First-principles data

compound; functional; remark; harmonic lattice specific heat CV at 500 K [J/g·K]; harmonic lattice specific heat CV at 600 K [J/g·K]
amorphous Si:H (57 at.% Si and 43 at.% H, 1.769 g/cm3); r²SCAN+rVV10; a learned potential made the glass; 1.15; 1.21